Calculated properties

According to RPBE ΔSCF on r²SCAN+rVV10 geometries, a C atom (bonded to 3 H and N; one of 2 alike) of intact adsorbed SiMe3(NMe2) on bare CoSi2(111), ending in a Si-Co-Si trilayer (coverage 0.91 per nm²) (remark: its lab check passed, but had no case like this) has a core-level C 1s binding energy (from the Fermi level, calibrated to one measured line) of 285.61 eV.
At the r²SCAN level, an In atom (neighbours O at 2.05, 2.07, 2.10 and 2.20 Å; nearest metal Ga at 2.98 Å; 2.12 Å from the defect) at an O vacancy (charge +1; the missing O was bonded to 2 In, 1 Ga and 1 Zn; nearest metals Ga at 1.6 Å, Zn at 2.0 Å, In at 2.1 Å, In at 2.5 Å and Zn at 3.3 Å) in a-InGaZnO4 obtained at a quenching rate of 3 K ps⁻¹ (remark: a learned potential made the glass; this form is never the stable one in HSE06) shows a net s spin on the atom (in its PAW sphere) of 0.013 electrons, a net p spin on the atom (in its PAW sphere) of 0.025 electrons and a net d spin on the atom (in its PAW sphere) of 0.013 electrons.
According to transition-state theory on rev-vdW-DF2//r²SCAN+rVV10, the reaction O-H* + SiH3(NSi2H6) → O-SiH2(NSi2H6)* + H2 on OH-terminated amorphous SiO2 (4.1 OH nm⁻²) (1.45 nm² cell, gas at 10 Pa) (remark: this method missed its lab check on sticking probabilities; one patch of a glass that a learned potential made; the slab has a lower form; with estimated vibrations) has a log10 of the rate constant of the reaction from the adsorbed state in s⁻¹ (250 °C) of -1.4.
According to PBE0-D4//rev-vdW-DF2, solid Ga2(mmp)2Cl4 (molecular crystal, space group P21/c, 2 formula units per primitive cell) (remark: the same calculation in rev-vdW-DF2 missed its lab check on differences between like compounds; melting and decomposition are ignored; this method overstates metal-organics' vapor pressures, on average over tenfold) has a log10 of the vapor pressure in Pa (25 °C) of -4.9, a log10 of the vapor pressure in Pa (150 °C) of 1.8, a log10 of the vapor pressure in Pa (200 °C) of 3.4, a log10 of the vapor pressure in Pa (250 °C) of 4.7 and a sublimation temperature at a vapor pressure of 1 Torr of 433 K.
According to r²SCAN+rVV10, one adsorbed O atom on an W(110) substrate (remark: not checked against measurements) has an adsorption energy from the free atom (negative if bound) of -7.316 eV.
According to rev-vdW-DF2, Al/Sc-terminated Al3Sc(111) with adsorbed Sc(C2H4)I2 has a shortest bond from adsorbate Sc to surface Al of 2.79 Å, a shortest bond from adsorbate Sc to surface Sc of 3.46 Å, a shortest bond from adsorbate C to surface Sc of 2.30 Å, a shortest bond from adsorbate H to surface Sc of 2.25 Å, a shortest bond from adsorbate C to surface Al of 2.13 Å and a shortest bond from adsorbate I to surface Sc of 3.01 Å.
At the r²SCAN level, the 18 Ga atoms in amorphous In-Ga oxide (In:Ga = 3:1) (defect-free, quenched sample 3) (remark: not checked against measurements; a learned potential made the glass) shows a mean initial-state Ga 1s binding-energy shift (of the 15 bonded to 4 O, relative to the mean of all) of 0.00 eV and a mean initial-state Ga 1s binding-energy shift (of the 3 bonded to 5 O, relative to the mean of all) of -0.02 eV.
At the transition-state theory on rev-vdW-DF2//r²SCAN+rVV10 level, the reaction In (adatom) + Al (top layer) → In (top layer) + Al (adatom) (an adatom's exchange into the top layer) on clean AlN (10-10) (1.23 nm² cell) (remark: not checked against measurements) shows a log10 of the rate constant of crossing the barrier in s⁻¹ (1100 °C) of 2.7, a log10 of the rate constant of crossing the barrier in s⁻¹ (1350 °C) of 4.2 and a log10 of the rate constant of crossing the barrier in s⁻¹ (1600 °C) of 5.4.
According to transition-state theory with Eckart tunneling on PBE0-D3(BJ)//ωB97X-D3(BJ), the gas-phase reaction CoCp(CO) + Si(OH)2(OSiH3)2 → CoH(OSi(OH)(OSiH3)2)Cp(CO) (second reactant: a molecular model of a geminal silanol; surface modeled: silica) (remark: not checked against measurements; needs a change of spin, so may be far slower) has a log10 of the rate constant in cm³ molecule⁻¹ s⁻¹ (100 °C, singlet path, high-pressure limit) of -29.6, a log10 of the rate constant in cm³ molecule⁻¹ s⁻¹ (200 °C, singlet path, high-pressure limit) of -27.1, a log10 of the rate constant in cm³ molecule⁻¹ s⁻¹ (300 °C, singlet path, high-pressure limit) of -25.4 and a log10 of the rate constant in cm³ molecule⁻¹ s⁻¹ (400 °C, singlet path, high-pressure limit) of -24.2.
According to r²SCAN ΔSCF on r²SCAN+rVV10 geometries, a surface Ru atom (bonded to H, 6 Al and 4 Ru, and to C of the adsorbate; 0.1 Å above the adsorbate-free surface's top heavy atom) beside reacted AlMe2(OiPr) (split into C4H10AlO (on Al and Ru) and CH3 (on Ru)) on clean (110)-oriented RuAl surface (coverage 1.00 per nm²) (remark: its lab check passed, but had no case like this; its calibration, in a metal, may not carry over; other products may be lower) has a core-level Ru 3d5/2 binding energy (from the Fermi level, calibrated to one measured line) of 278.79 eV.
At the CCSD(T)//ωB97X-D3(BJ) level, the homogeneous gas reaction VOCl3 + CH3OH → V(CH3O)(OH)Cl3 (addition route) (remark: not checked against measurements; its basis overbinds saddles with such heavy atoms, so the barrier is probably too low) shows an activation enthalpy at 298 K (from separated reactants, singlet path) of 129.5 kJ/mol.
At the PBE0-D3(BJ)//ωB97X-D3(BJ) level, the gas-phase dissociative electron attachment e⁻ + GeMeI3 → GeMeI2⁻ + I (remark: not checked against measurements) shows a thermochemical threshold energy at 0 K of -0.36 eV.
At the PBEsol + a wind-force scattering model level, the jump of one solute Ga atom into a neighboring Nb vacancy in Nb (Im-3m) (2.86 Å jump with fractional vector 0.5, 0.5, 0.5) (remark: the same calculation in r2SCAN missed its lab check; its sign is often wrong in transition metals) shows an electron-wind coefficient K, the wind's effective charge times the resistivity (negative if pushed along the electron flow) (current along the jump) of 60 μΩ cm.
According to optB88-vdW//rev-vdW-DF2, I-adsorbed δ-Ni2Si(100) (Ni termination, axis order b < a < c) (1.05 nm² cell) (remark: not checked against measurements; at best metastable in rev-vdW-DF2; a forced packing, past saturation) has a mean formation energy per adsorbate (8.6 per nm², against I2(g)) of -1.01 eV.
At the ωB97X-D3(BJ) level, gaseous IrO4⁺ (singlet, cation of: iridium tetroxide) shows a zero-point energy of 0.375 eV, a lowest harmonic wavenumber of 349 cm-1 and a highest harmonic wavenumber of 1082 cm-1.
According to LAK + Boltzmann transport with a constant mean free path, V2GaC MAX phase (r2SCAN structure) (remark: not checked against measurements) has a transverse orbital magnetoresistance Δρ/ρ (averaged over three axes, with field times mean free path at 100 T nm) of 0.98 %, a transverse orbital magnetoresistance Δρ/ρ (averaged over three axes, with field times mean free path at 1000 T nm) of 25 %, a longitudinal orbital magnetoresistance Δρ/ρ (averaged over three axes, with field times mean free path at 100 T nm) of 0.47 % and a longitudinal orbital magnetoresistance Δρ/ρ (averaged over three axes, with field times mean free path at 1000 T nm) of 11 %.